amorphous HfSiO4, reaction Hf-O + H2O → Hf-OH + H-O of one molecule with one Hf-O bond, at one 2.24 Å bond picked as typical, with the attacked Hf bonded to 6 O, and the leaving O to 1 Si and 2 Hf at angles of 104° and 127° to the bond
functional: rev-vdW-DF2 on r²SCAN+rVV10 geometries
remark: the same calculation in r2SCAN+rVV10 missed its lab check on reaction energies; a learned potential made the glass; other bonds change too; the search is unsure in glasses with a metal; the attacked bond doesn't fully break
overall reaction energy from the free gas molecule and guest-free glass to the product (negative if downhill): -0.06 eV

gas-phase reaction [AgCl]2 → 2 AgCl
functional: ωB97M(2)//PBE0-D3(BJ)
remark: not checked against measurements
dissociation enthalpy ΔH at 298 K: 184.1 kJ mol⁻¹

MeNHNH2 adsorbed on hydroxylated α-Al2O3(0001), with 15.3 bridging OH per nm², coverage 0.73 per nm², intact
functional: rev-vdW-DF2//r²SCAN+rVV10
remark: not checked against measurements
electronic adsorption energy ΔE_ads, exothermic negative: -0.73 eV

polar Pca2₁ phase of HfO2 with 12.5 cat.% Al and compensating vacancies on 3.12% of O sites, stress-free, one quasi-random Hf28Al4O62 cell
functional: r2SCAN meta-GGA
remark: a more distorted form of the stress-free polar phase is lower
average clamped static dielectric constant: 24.0
long-axis (a) static dielectric constant, strain-clamped: 19.0
constant-strain static dielectric constant, b-axis component: 24.3
ε33^S (static, polar axis c): 28.8

reaction Rh(CH3)(CO)2* + H* → Rh(CO)2* + CH4* on the Rh(111) surface
functional: r²SCAN+rVV10//rev-vdW-DF2
remark: the same calculation in rev-vdW-DF2 missed its lab check; the slab's lower magnetic state isn't used
ΔE‡ from the separately adsorbed reactants: 1.19 eV

SiC (space group F-43m), Si on C's site at the intrinsic stacking fault on (111), charge 0, relative to its site in the bulk
functional: HSE06 on r²SCAN geometries (VASP)
remark: not checked against measurements
site energy at 0.3 Å from the fault center toward the anion face (hexagonal stacking): -0.007 eV
site energy at 2.2 Å from the fault center toward the cation face (hexagonal stacking): 0.008 eV
segregation energy E_seg (negative if favorable) in locally cubic stacking, 2.8 Å from the fault center on the anion-face side: -0.018 eV

MgO (space group No. 225), vacant magnesium site next to nitrogen on the oxygen site (Va(Mg)–N(O)), charge -2, spin 1/2, about C4v symmetry
functional: r²SCAN on HSE06 geometries
total spin population on the Mg atoms: 0.05 electrons
total spin population on the N atoms: 0.84 electrons
total spin population on the O atoms: 0.12 electrons

NiAs-type PtSb (space group P63/mmc)
functional: PBEsol + Boltzmann transport with electron-phonon scattering
remark: the same calculation in r2SCAN missed its lab check on Hall coefficients for a constant mean free path
ordinary Hall effect (OHE) coefficient in a weak a-axis magnetic field at 295 K (negative for electrons): -0.782 ×10⁻¹⁰ m³/C
low-field ordinary Hall coefficient RH at 295 K for B ∥ c: -1.39 ×10⁻¹⁰ m³/C
295 K ordinary Hall coeff. (low field, avg. over directions, − for electrons, + for holes): -0.985 ×10⁻¹⁰ m³/C
lattice-scattering-limited Hall mobility at 295 K based on averages over directions: 6.0 cm²/Vs

aqueous cleavage of the Ge-O bond of GeH2(GeH3)-OH (a cluster model of germanium) by HF with H3O⁺, 3 further explicit waters, etchant at 1 mol/L, its parts already together, associative path
functional: ωB97M-V/SMD//B3LYP-D4
remark: this method missed its lab check; no saddle was found, so a constrained structure stands in for it
relative electronic energy of TS2 (Ge-O scission, separated reactants as zero): -48.1 kJ mol⁻¹

single Cr atom on unsupported 1H-phase MoS2 monolayer with a Mo vacancy and three of the S atoms bonded to it also missing, cut from the upper face
functional: rev-vdW-DF2 on r²SCAN+rVV10 geometries
remark: the same calculation in r2SCAN+rVV10 missed its lab check
Eb at the lowest-energy site, relative to the free atom (positive = bound): 4.88 eV
transition-state energy for penetration relative to the free atom: -4.75 eV
energy at the global minimum site vs. adatom on the pristine sheet: -3.50 eV
transition-state energy of through-layer migration, adatom on the pristine layer as reference: -3.37 eV

a free-standing (112) film of 8 cation layers cut from tetragonal (P42/nmc) ZrO2, indexed on a 3.6 × 3.6 × 5.2 Å cell, in-plane lattice relaxed, with areas as cut, bare
functional: HSE06 on r²SCAN+rVV10 geometries
remark: not checked against measurements; the film left that phase as it relaxed, and what it became depends on the search
slab energy in excess of the bulk crystal divided by the total area of both surfaces: 1.140 J/m2
E_rel (reference: bulk monoclinic P21/c): 424.3 meV per cation
absolute value of the vacuum-level discontinuity across the film: 0.00 eV

bare Mo(110) versus amorphous TiO2 with 4.1 OH per nm², initial uptake of MoCl5 after the inhibitor 3-hexyne (100 Pa; a full layer wherever it stays), precursor at 10 Pa
functional: transition-state theory on optB88-vdW//r²SCAN+rVV10 (no better than guessing on published processes)
remark: r2SCAN+rVV10 missed its lab check on sticking probabilities; first steps on ideal surfaces, not a film's selectivity; one patch of a glass that a learned potential made; this approach missed its lab check on selectivity; uptake on Mo(110) is rough; uptake on TiO2 is rough
log10 of the uptake selectivity for Mo(110) over TiO2 (ratio of rates) at 250 °C: -0.8